Calculated properties

With r2SCAN+rVV10, we obtain for the etch step (*Si)2(*SiH)SiH + H2O(g) + NH3(g) → (*Si)2(*SiH)Si(OH) + H2(g) + NH3(g) (H2O replacing H, with NH3 as the proton's relay) on dimer-reconstructed Si(100)-(2×1) surface with each dimer atom capped by one H (in-plane supercell area: 1.18 nm2) (remark: not checked against measurements) a co-adsorption energy of both molecules before reaction (negative if bound) of -0.69 eV, a reaction energy (from the separated reactants to the separated products) of -0.59 eV, a reaction energy (from the separated reactants to the adsorbed products, before desorption) of -0.97 eV and a desorption energy of both gaseous products of 0.38 eV. With HSE06-D3(BJ)//r2SCAN+rVV10 with a ωB97M-V cluster correction, we obtain for the etch step (*N)2(*NH)SiCl + HF(g) + NH3(g) → (*N)2(*NH)SiF + HCl(g) + NH3(g) (HF replacing Cl, with NH3 as the proton's relay) on β-phase Si3N4 (0001) surface functionalized with chlorine at 6.0 atoms/nm² and NH at 6.0 groups/nm² (lateral cell size: 1.50 nm²) (remark: not checked against measurements) a co-adsorption energy of both molecules before reaction (negative if bound) of -0.79 eV and a reaction energy (from the separated reactants to the separated products) of -0.53 eV. With ωB97M-V//r2SCAN+rVV10, we obtain for the reaction O-SiH2I* + H2O + H2O → O-SiH2(OH)* + HI + H2O (co-reactant's ligand exchange; following O-H* + SiH2I2 → O-SiH2I* + HI; the grafted Si is bonded to one O of the surface) on α-cristobalite SiO2(101) with 4.9 single silanols per nm² (1.63 nm² cell) (remark: not checked against measurements) a co-adsorption energy of both molecules before reaction (negative if bound) of -1.20 eV, a reaction energy (from the separated reactants to the separated products) of -0.08 eV, a reaction energy (from the separated reactants to the separated products, at the best site found) of -0.45 eV, a reaction energy (from the separated reactants to the adsorbed products, before desorption) of -1.09 eV and a desorption energy of both gaseous products of 1.01 eV. With rev-vdW-DF2//r2SCAN+rVV10, we obtain for the etch step (*Ge)3GeH + HF(g) + HF(g) → (*Ge)3GeF + HF(g) + H2(g) (HF replacing H, with a second HF as the proton's relay) on H-covered Ge(111) with one adatom bound to each topmost Ge (lateral cell size: 1.25 nm²) (remark: not checked against measurements) a co-adsorption energy of both molecules before reaction (negative if bound) of -0.50 eV, a reaction energy (from the separated reactants to the separated products) of -0.42 eV, a reaction energy (from the separated reactants to the adsorbed products, before desorption) of -0.90 eV and a desorption energy of both gaseous products of 0.48 eV. Calculations on the etch step *HfF2 + *O + HF(g) + HF(g) → *HfF2-F + *O-H + HF(g) (HF splitting its H-F bond over HfF2 and O, with a second HF as the proton's relay) on fluorinated monoclinic HfO2(001), with 7.6 bridging F per nm² (in-plane supercell area: 1.06 nm2) with r2SCAN+rVV10 (remark: not checked against measurements; the surface is metastable, as it has a lower form) yield a co-adsorption energy of both molecules before reaction (negative if bound) of -1.61 eV, a reaction energy (from the separated reactants to the separated products) of -1.67 eV, a reaction energy (from the separated reactants to the adsorbed products, before desorption) of -2.30 eV and a desorption energy of the gaseous product of 0.62 eV. Calculations on the etch step *AlF + *N + HF(g) + H2O(g) → *AlF-F + *N-H + H2O(g) (HF splitting its H-F bond over AlF and N, with H2O as the proton's relay) on AlN(0001), with three F for every four top Al atoms (reactant geometry around one N of the site: r(N-Al) = 1.91, 1.93, 1.94, 1.95 Å, in-plane cell area 1.00 nm²) with rev-vdW-DF2//r2SCAN+rVV10 (remark: not checked against measurements; the polar slab has an unscreened field) yield a co-adsorption energy of both molecules before reaction (negative if bound) of -3.39 eV. Calculations on the etch step *InF4 + *O + HF(g) + HF(g) → *InF4-F + *O-H + HF(g) (HF splitting its H-F bond over InF4 and O, with a second HF as the proton's relay) on fluorinated bixbyite In2O3(111), with 10.1 F per nm² (1.78 nm² cell) with RPBE//r2SCAN+rVV10 (remark: not checked against measurements; other bonds change too; the surface has many forms, and lower ones may exist) yield a co-adsorption energy of both molecules before reaction (negative if bound) of -0.62 eV. Calculations on the etch step (*Ge)2(*SiH)GeF + HF(g) + H2O(g) → (*Ge)(*SiH)GeF2 + *GeH + H2O(g) (HF breaking the Ge-Ge back bond, with H2O as the proton's relay) on Si0.5Ge0.5(100) 2×1 with a single H bonded to each dimer atom (in-plane supercell area: 1.22 nm2) with HSE06-D3(BJ)//r2SCAN+rVV10 (remark: not checked against measurements; one random arrangement of the alloy) yield a co-adsorption energy of both molecules before reaction (negative if bound) of -0.95 eV, a reaction energy (from the separated reactants to the separated products) of 0.16 eV, a reaction energy (from the separated reactants to the adsorbed products, before desorption) of -0.26 eV and a desorption energy of the gaseous product of 0.42 eV. With HSE06-D3(BJ)//r2SCAN+rVV10, we obtain for the etch step *Ga + *OH + HCl(g) + H2O(g) → *Ga-Cl + H2O(g) + H2O(g) (HCl turning OH into H2O, with H2O as the proton's relay) on GaN(10-10) surface with one OH on every surface Ga atom and one H on every surface N atom (lateral cell size: 0.99 nm²) (remark: not checked against measurements) a co-adsorption energy of both molecules before reaction (negative if bound) of -1.07 eV, a reaction energy (from the separated reactants to the separated products) of -0.66 eV, a reaction energy (from the separated reactants to the adsorbed products, before desorption) of -1.52 eV and a desorption energy of both gaseous products of 0.86 eV.